At the HSE06 ΔSCF on r²SCAN+rVV10 geometries level, a Cl atom (bonded to Al, and to 2 Hf of the surface; Cl-Al 2.26 Å, Cl-surface Hf 2.63 to 3.06 Å) of intact adsorbed AlCl3 on bare m-HfO2(001) surface (adsorption density 0.95 nm⁻²) (remark: not checked against measurements; the surface is metastable, as it has a lower form; at best metastable, as a reacted form is lower) shows a Cl 2p3/2 XPS chemical shift referenced to the Cl atom bonded to Al in the free AlCl3 molecule of -1.95 eV.

At the r²SCAN ΔSCF on r²SCAN+rVV10 geometries level, a Cl atom (in Cl5Si2; bonded to Si; Cl-Si 2.07 Å; one of 4 alike) of reacted Si2Cl6 (split into Cl5Si2 (on Ge) and Cl (on Si)) on Si0.5Ge0.5(100)-p(2×2) (clean, asymmetric-dimer model) (adsorption density 0.82 nm⁻²) (remark: not checked against measurements; one random arrangement of the alloy; other products may be lower) shows a Cl 2p3/2 XPS chemical shift referenced to the Cl atom bonded to Si in the free Si2Cl6 molecule of -1.71 eV, an initial-state term of ΔEB(Cl 2p3/2) relative to Cl attached to Si in Si2Cl6 gas of 0.07 eV and a final-state relaxation contribution to the Cl 2p3/2 chemical shift from chlorine bonded to silicon in the free Si2Cl6 molecule of -1.78 eV.